First-principles data

Formula  Space group  Case  Method  Remark  Result
α-Al₂O₃(0001) hydroxylated to 15.3 bridging OH/nm²  -  reaction O-AlMeCl* + H2O2 → O-AlCl(OMe)* + H2O (oxidant's insertion; following O-H* + AlMe2Cl → O-AlMeCl* + CH4; the grafted Al is bonded to one O and two OH of the surface), computational cell spanning 1.37 nm^2  r2SCAN+rVV10  a structure isn't fully relaxed; charges from the smooth valence density  Bader charge of the reacting Al atom at the transition state 2.48 e; Bader charge of the reacting C atom at the transition state -0.36 e; Bader charge of the reacting H atom at the transition state 0.67 e
the reaction Mo((CH3)3CN)2(N(CH3)2)2* → Mo(CH3C(CH2)(CH3)N)((CH3)3CN)(N(CH3)2)2* + H* on Si-terminated tetragonal MoSi2(112) precovered with 4.8 Cl per nm²  -  1.65 nm² cell  rev-vdW-DF2  this method missed its lab check on clean surfaces' barriers; the surface itself rearranges; the layer rearranges into a higher form than its reference, and a lower one may exist; it binds differently on the clean surface  energy of the transition state less that on the clean surface, both relative to the gas 1.60 eV
ordered Hf₀.₅Zr₀.₅O₂  Pc, #7  carbon at the oxygen position next to scandium at the hafnium position, polar orthorhombic phase, Hf and Zr in alternate (001) planes, charge +2, spin 1/2, on the O site with 1 Hf and 2 Zr at a mean 2.11 Å, about C1 symmetry, nucleus: Zr with 7 O at 2.09 to 2.26 Å, 3.21 Å from the atom with the most spin  HSE06 hybrid DFT  the isotropic part lacks core polarization  axial ⁹¹Zr hyperfine coupling b (A∥ = a + 2b) -2.05 MHz
amorphous In-Ga-O with In:Ga = 1:2  -  Ga atom (bonded to 5 O; 3.91 Å from the defect) at an O vacancy holding one H (charge -1; as H on metal; the missing O was bonded to 1 In and 3 Ga; nearest metals Ga at 1.7 Å, Ga at 1.9 Å, Ga at 2.2 Å, In at 2.5 Å and Ga at 3.4 Å)  r2SCAN meta-GGA  such values missed their lab check; a learned potential made the glass; it may ionize in a larger cell; metals trap two of the electrons, and in HSE06 such forms are almost never as stable as charge +1  quadrupole coupling C_Q of ⁷¹Ga 15.3 MHz; field-gradient asymmetry η 0.80
reaction in water in which H₂O₂, acting with the F⁻ anion, oxidizes the Si–Ge bond of SiH(GeH₃)₂-GeH₃ (a molecular model of SiGe)  -  stepwise oxidation mechanism, with 3 additional explicit waters, etchant as a preformed complex at 1 M  ωB97M-V/C-PCM//B3LYP-D4  this method missed its lab check  Gibbs energy of the reactant complex relative to the separated reactants (25 °C) 36.6 kJ/mol; Gibbs energy of the first transition state relative to the separated reactants (Si-O forms and 2 H transfers, 25 °C) 76.6 kJ/mol; Gibbs energy of the intermediate relative to the separated reactants (adduct, 25 °C) 67.1 kJ/mol; Gibbs energy of the second transition state relative to the separated reactants (Ge-O forms, Si-Ge breaks, O-O breaks and H transfer, 25 °C) 97.0 kJ/mol; Gibbs energy of the product complex relative to the separated reactants (25 °C) -373.3 kJ/mol
alpha-quartz SiO2  P3221  Mg on Si's site next to interstitial F, in its lowest form at each charge  r2SCAN meta-GGA  not checked against measurements  relaxation volume (charge -2, Fermi level at the valence band top) 22.4 Å³; relaxation volume (charge -2, Fermi level at the conduction band bottom) -7.4 Å³
clean Al-adatom-reconstructed AlN(0001̄)-2×2  -  reaction AlCl3(g) → AlCl2* + Cl* (dissociative adsorption; AlCl2 goes to the N rest atom and Cl to the Al adatom) at an adatom and the nearest rest atom (bare Al and bare N), computational cell spanning 1.00 nm^2  r2SCAN+rVV10  -  Al-N distance at the transition state (a bond that the reaction forms) 1.78 Å; Cl-Al distance at the transition state (a bond that the reaction forms) 2.17 Å; Al-Cl distance at the transition state (a bond that the reaction breaks) 3.41 Å
SnSe₂-supported SnSSe layer (S-Sn-Se upward) in AbC CaB registry  -  bottom-up stacking notation, uppercase anions, strained into a commensurate 1×1 cell  optB86b-vdW  not checked against measurements; sensitive to the choice of valence shells  energy relative to AbC AbC stacking 99.81 meV per unit cell; interlayer spacing between the facing atomic planes 3.701 Å
N_O in the vicinity of the SiO₂/Si₃N₄ heterointerface  -  site in the amorphous SiO₂ film, 5.2 Å off interface 2, CN = 2 (Si)  TASK  one site in one model; one charge is only metastable; the same calculation in HSE06 missed its lab check  transition level above valence band of amorphous Si3N4 (+1/0) -1.91 eV
layered hexagonal (held flat) ZnO with Cd on 25% of the cation sites  -  clamped to the wurtzite phase's (0001) plane at +2% biaxial strain, one quasi-random Zn36Cd12O48 cell  r2SCAN meta-GGA  not checked against measurements  lattice constant a 3.397 Å; lattice constant c 4.825 Å
hydrolysis of SiF₃–OSi(OH)₂F (a cluster mimicking SiO₂) at the Si–O bond promoted by H₃PO₄(aq)  -  associative alternative to the lowest reaction path identified, at 1 M etchant with 3 more explicit waters  r2SCAN-D4/SMD//B3LYP-D4  this method missed its lab check; rough, as a constrained structure stands in for a saddle  Gibbs energy barrier at 25 °C (largest rise from the reactants or any minimum reached first) 40.9 kJ/mol
Si  -  substitutional carbon next to interstitial sodium, total magnetization (μB): 0 for q = +1, 1 for q = 0  HISS  one charge is never the lowest (negative U); the pair isn't bound at some charges; one vibration describes it poorly; from an extrapolated curve; such barriers missed their lab check, and real ones can be far lower  classical capture barrier from the configuration-coordinate curves (electron capture at charge +1) 0.35 eV; Marcus capture barrier (electron capture at charge +1) 0.15 eV; Marcus capture barrier (hole capture at charge 0) 0.04 eV
pristine (101) facet of anatase TiO₂  -  Si atom (bonded to 3 C and Cl) of intact adsorbed SiMe3Cl, adsorbate coverage of 0.86 per nm²  r2SCAN ΔSCF on r2SCAN+rVV10 geometries  not checked against measurements; at best metastable, as a reacted form is lower  core-level Si 2p3/2 binding-energy shift (relative to Si bonded to 3 C and Cl in gaseous SiMe3Cl) -0.11 eV; initial-state part of the Si 2p3/2 shift (relative to Si bonded to 3 C and Cl in gaseous SiMe3Cl) 0.94 eV; final-state (screening) part of the Si 2p3/2 shift (relative to Si bonded to 3 C and Cl in gaseous SiMe3Cl) -1.05 eV
bare Co(0001)  -  N atom (bonded to 3 C; one of 2 alike) of intact adsorbed 1,3-dimethylimidazol-2-ylidene, coverage 1.19 per nm²  r2SCAN ΔSCF on r2SCAN+rVV10 geometries  its lab check passed, but had no case like this; the hole is probably overscreened in this small cell  core-level N 1s binding energy (from the Fermi level, calibrated to one measured line) 400.64 eV
rearranged fluorinated (1̄11)-oriented monoclinic HfO₂ surface with F, after adsorption of 1.5 × 10¹⁴ HF molecules/cm²  -  in-plane supercell area: 1.31 nm2  HSE06//r2SCAN+rVV10  a rebuilt layer, which a real surface needn't reach  shift of the vacuum level from the unmodified surface (against the potential deep in the slab) -0.32 eV
GaN  -  calcium at the gallium position next to tin at the gallium position, charge +1, spin 1/2, about C1 symmetry, nucleus: N with 4 Ga at 1.92 to 1.96 Å, 2.87 Å from the atom with the most spin  HSE06 hybrid DFT  -  principal ¹⁴N hyperfine value (smallest in size) 0.59 MHz; principal ¹⁴N hyperfine value (middle in size) 0.60 MHz; principal ¹⁴N hyperfine value (largest in size) 10.9 MHz; core-polarization part of the isotropic ¹⁴N hyperfine coupling -3.39 MHz
gaseous OsOF2  -  name: difluorooxoosmium  binary-encounter-Bethe (BEB) theory on Hartree-Fock orbitals with an ωB97M-V threshold  not checked against measurements  total electron-impact ionization cross section at 12 eV 0.157 Å²
cleavage of the Si–O bond of Si(CH₃)(OH)₂–OSi(OH)₃, a molecular model of a low-κ organosilicate dielectric, by HF together with H₃PO₄ in water  -  1 M pre-complexed etchant, +3 explicit H2O, associative route  ωB97M-V/SMD//B3LYP-D4  this method missed its lab check  Gibbs energy of the reactant complex relative to the separated reactants (25 °C) 20.4 kJ/mol; Gibbs energy of the first transition state relative to the separated reactants (Si-F forms and H transfer, 25 °C) 66.2 kJ/mol; Gibbs energy of the intermediate relative to the separated reactants (adduct, 25 °C) 54.0 kJ/mol; Gibbs energy of the product complex relative to the separated reactants (25 °C) 11.1 kJ/mol
reaction Ti(CH3CH(CH3)O)4* → Ti(CH3CH(CH3)O)3* + CH3CH(CH3)O* on Si-terminated C54-TiSi2(111) precovered with 3.3 N(CH3)2 per nm²  -  periodic surface cell of 1.82 square nanometres  RPBE//rev-vdW-DF2  only an estimate, as no saddle converged; the reactant is unbound in this method, so this means little  activation barrier from the adsorbed reactant 2.57 eV
anatase-phase TiO₂ with 1 Ti replaced by Gd and 1 O replaced by F in a cell of 16 formula units  -  energetically most favorable arrangement found, stress-free cell (P1), referred to ideal anatase axes with a ≤ b, mechanically clamped single-domain response at 0 K  DFT-LDA  the same calculation in r2SCAN+rVV10 missed its lab check; a very soft mode makes the permittivity uncertain along one axis; functionals give different space groups; the cell is polar, so this may be a frozen ferroelectric's response  lowest principal static permittivity 25.7; middle principal static permittivity 43.6; highest principal static permittivity 116
bixbyite In2O3  Ia-3  Ag on In's site, on the In site with 6 O neighbours at a mean 2.19 Å, net spin 1 μB at charge +1 and 0 μB at charge 0, in a metastable form at charge +1  r2SCAN + one-dimensional multiphonon theory with HSE06 coupling  the host also self-traps holes; such values missed their lab check badly, and real capture can be far faster  direct multiphonon capture cross-section at 300 K (hole capture at charge 0) 8.5e-16 cm²
Ge(111):H (one H per top Ge atom) after 2.4 nm⁻² of the H is displaced by Cl  -  removal of one surface atom as GeCl(g), in-plane supercell area: 1.25 nm2  rev-vdW-DF2//r2SCAN+rVV10  not checked against measurements; an upper bound  removal energy (at the easiest site found, with any ligands taken from the surface) 4.13 eV
ZnTe (F-43m) with Li on 6.25% of the Zn sites (1.1×10²¹ cm⁻³)  -  periodic array of neutral dopants, at the undoped r2SCAN+rVV10 lattice, site symmetry -43m  r2SCAN meta-GGA  not checked against measurements  mean nearest-neighbor distance of Li 2.655 Å; displacement of Li from the lattice site 0.00 Å; mean nearest-neighbor distance of the replaced atom in the undoped host 2.633 Å
CH₃CHCH₃ adsorbed on the Al/Cu-terminated (001) surface of η2-CuAl, indexed with b < c < a  -  -  rev-vdW-DF2  this method missed its lab check  formation energy (against CH4(g) and H2(g)) 1.20 eV
a bilayer of H-MoSTe (Te-Mo-S from the bottom) on H-MoSTe (S-Mo-Te from the bottom) sliding from AbA BcB to AbA CaC stacking  -  sites lettered from the bottom, anions in capitals  rev-vdW-DF2  not checked against measurements; sensitive to the choice of valence shells  energy of a shear domain wall (Frenkel-Kontorova model) 0.840 eV/nm; energy of a tensile domain wall (Frenkel-Kontorova model) 1.338 eV/nm; width of a tensile domain wall (Frenkel-Kontorova model) 6.43 nm
one H trapped in an O vacancy in amorphous SnO₂  -  -  r2SCAN meta-GGA  a learned potential made the glass; not checked against measurements  standard deviation over sites of the reaction energy per H of filling the vacancy from H2 gas (charge 0 when empty and +1 when filled, Fermi level at the conduction band minimum) 0.87 eV; standard deviation over sites of the reaction energy per H of filling the vacancy from H2 gas (charge +2 when empty and +1 when filled, Fermi level at the conduction band minimum) 0.50 eV
amorphous In-Ga-Zn oxide (In:Ga:Zn = 2:1:3)  -  O atom (bonded to 3 In and 1 Ga; 3.82 Å from the defect) at interstitial H (charge -1; as H on metal; nearest metals In at 1.8 Å, Ga at 1.9 Å, Zn at 2.5 Å, Zn at 3.2 Å and In at 3.3 Å)  r2SCAN meta-GGA  such values missed their lab check; a learned potential made the glass; usually not the lowest form at this charge; includes a lasting rearrangement of the glass  quadrupole coupling C_Q of ¹⁷O 2.62 MHz; field-gradient asymmetry η 0.86
amorphous oxide with a metal composition of In:Ga:Zn = 5:1:6  -  O atom (of a hydroxyl; neighbours Zn at 1.96 Å (which has 4 O), Zn at 1.99 Å (4 O), In at 2.18 Å (4 O); H at 1.008 Å; 1.01 Å from the defect) at interstitial H (charge +1; as a hydroxyl; nearest metals Zn at 2.4 Å, Zn at 2.4 Å, In at 2.6 Å, Ga at 2.7 Å and In at 2.9 Å), convolved with a 1 eV broadening function, energies calibrated on the observed peak of ZnO  r2SCAN with a full core hole  such values missed their lab check; a learned potential made the glass  onset of the O K-edge absorption (where the cross-section reaches 0.25 Mb) 533.87 eV; centroid of the O K-edge absorption (over 528 to 548 eV) 539.63 eV; peak energy of the O K-edge absorption (the only peak) 539.5 eV
interstitially incorporated O close to where an amorphous HfO₂ film meets a single layer of WS₂  -  0.1 Å into the monolayer WS2 from interface 1, bonded to 1 S at charge 0, bonded to 1 H + 1 Hf at charge -2, Fermi level at the VBM of monolayer WS2, against O2 molecules  HISS  one site in one model; not checked against measurements  formation energy (charge 0) -0.52 eV; formation energy (charge -1) 1.49 eV
reaction Al(Cp)* → Al* + (Cp)* on Al-terminated Ni2Al3(10-11)  -  -  rev-vdW-DF2  this method puts whole depositions too far uphill  reaction energy (each species adsorbed separately) -0.81 eV
α-AlF₃(011̄2) at its fivefold-coordinated site  -  reaction Al(acnac)* + F* + Hacnac(g) → Al(acnac)2* + HF(g) (acnac = 4-iminopent-2-en-2-olate) at a top Al atom (originally bonded to 5 F), in-plane supercell area: 1.92 nm2  r2SCAN+rVV10  not checked against measurements; a state may be metastable  reaction energy of the ligand's uptake 0.44 eV
N-doped Pca2₁ Hf₀.₅Zr₀.₅O₂ with N substituting on 3.12% of the anion sublattice and compensating O vacancies on 1.56% of O sites  -  (001) thin film, in-plane biaxial strain 0%, one Hf₁₆Zr₁₆O₆₁N₂ quasirandom supercell, homogeneous ferroelectric switching along the Pbcm path in which O²⁻ penetrates the cation planes  r2SCAN meta-GGA  the same calculation in r2SCAN+rVV10 missed its lab check; real films switch at far lower fields  intrinsic coercive field from the path's steepest slope (forward) 18.3 MV/cm; intrinsic coercive field from the path's steepest slope (backward) 17.4 MV/cm